Computed values

Compound, Space group, Functional, Remark, Result
TlBCl₄, "P4̄2₁c, #114", r²SCAN+rVV10, -, hole eff. mass (ab plane) 1.3 m_e; effective mass of holes in the c direction 4.3 m_e
DySm₂K₃S₆, "C2/m, #12", HSE06 hybrid DFT, 4f levels left out, calculated bandgap 3.16 eV
Zn₆TiMg, "P4/mmm, #123", r2SCAN meta-GGA, -, Ti-3d N(EF) per eV per Ti atom 1.99; Zn-3d N(EF) per eV per Zn atom 0.013
Ti4Pd4Au, I4/mmm, r2SCAN meta-GGA, -, wavelength at the reflectance minimum 670 nm; reflectance at the local minimum of the reflection spectrum 53 %
MgAg₂SrF₆, "P2₁/c, #14", r2SCAN meta-GGA, -, dE_g/dP 0.3 meV/GPa; calculated band gap volume deformation potential -0.02 eV; calculated volume deformation potential of the minimum direct band gap -0.35 eV; bulk modulus (K) 74.1 GPa
FePTe, "P2₁/c, #14", r2SCAN meta-GGA, -, CBM effective mass 1.80 m_e
Bi₂LaSrS₆, "P2₁/c, #14", r²SCAN+rVV10, -, C44 27.9 GPa; C55 44.9 GPa; C66 19.2 GPa; C15 0.0 GPa; C25 1.0 GPa; C35 1.9 GPa
CrAl₃O₆, "R3, #146", r²SCAN+U shifted to the HSE06 gap, -, photon energy hν at the 1 per micron onset of direct absorption 5.70 eV; calculated blueshift of the absorption onset from the bandgap 0.08 eV; photon energy hν at the 10 per micron onset of direct absorption 6.91 eV; optical absorption coefficient for vertical transitions at a wavelength of 589 nm 0.00 per μm; theoretical maximum power conversion efficiency of a 0.5 μm thick solar cell from direct absorption 0.0 %